Simulation summary

PBEsol run on MnRh (space group Pmma) (remark: not the ground state; doubtful) finished: theoretical density = 10.98 g cm⁻³, mean distance to the closest neighbouring atom = 2.492 angstrom, lattice parameter a = 4.078 angstrom, b-axis lattice constant = 2.593 angstrom, c-axis lattice parameter = 4.514 angstrom, average Mn-site bond length (12 nearest neighbors) = 2.556 angstrom
r2SCAN run on Nb6NiPt (space group Pm-3) finished: theoretical density = 10.01 g cm⁻³, mean distance to the closest neighbouring atom = 2.624 angstrom, lattice parameter a = 5.125 angstrom, average Pt-site bond length (12 nearest neighbors) = 2.869 angstrom